Calculated properties

crystal	case	method	remark	change in ideal work of separation per segregant atom, Rice-Wang thermodynamic model, segregant remaining at its as-fractured site (negative if embrittling) [eV]	solute-induced change in work of separation, without solute migration to a more stable surface site [J/m^2]
Re at the [-111] Σ13 (431) symmetric tilt grain boundary in bcc Mo	Γ = 1/1.01 atoms/nm²	DFT-r2SCAN	only its sign was checked against measurements	0.41	0.06